{"formula": "isolated slab with 2 metal-atom layers built from bulk P21/c Hf0.5Zr0.5O2 in the (100) orientation", "case": "alternately stacked hafnium and zirconium planes, uncoated", "xc": "r2SCAN+rVV10", "remark": "the same calculation in HSE06 missed its lab check; the k-mesh can miss a band edge", "E_vac − E_VBM(bulk) averaged over both surfaces [eV]": 7.57}
{"formula": "a free-standing (100) film of 4 cation layers cut from monoclinic (P21/c) ZrO2", "case": "bare", "xc": "one-shot HSE06 on r2SCAN+rVV10 orbitals and geometries", "remark": "this method missed its lab check; the k-mesh can miss a band edge", "E_vac − E_VBM(bulk) averaged over both surfaces [eV]": 8.51}
{"formula": "a free-standing (-111) film of 6 cation layers cut from monoclinic (P21/c) HfO2", "case": "bare, doped with 1 N for O and 1 F for O per 44 Å² cell, dopants in the second cation layer", "xc": "r2SCAN+rVV10", "remark": "not checked against measurements; the k-mesh can miss a band edge", "dopant-side surface ionization potential [eV]": 6.94, "ionization energy at the surface far from the dopants [eV]": 6.85, "E_vac − E_CBM at the surface near the dopants [eV]": 2.74, "electron affinity (EA) at the face farther from the dopants [eV]": 2.66, "calculated band gap (counting any surface states) [eV]": 4.19}